Li-Cu compound LiCu2 (P6/mmm, No. 191); PBEsol; density of states within about 0.2 eV of the Fermi level 0.279 states/eV per atom; mean Fermi velocity 9.897 10⁵ m/s; shear modulus (Hill average) 22.98 GPa; Young's modulus (Hill average) 63.48 GPa; elastic constant C11 160.1 GPa; elastic constant C12 79.41 GPa
L12 AuCu3 (Pm-3m); PBEsol; density of states within about 0.2 eV of the Fermi level 0.256 states/eV per atom; mean Fermi velocity 8.678 10⁵ m/s; shear modulus (Hill average) 55.92 GPa; Young's modulus (Hill average) 151.2 GPa; elastic constant C11 213.5 GPa; elastic constant C12 147.9 GPa [experimental value: C11 190.7 GPa (fcc, single crystal, ordered), C12 135 GPa (L1_2, single crystal, 298 K); AuCu3 (fcc, Fm-3m): Young's modulus 114.74 GPa (polycrystal)]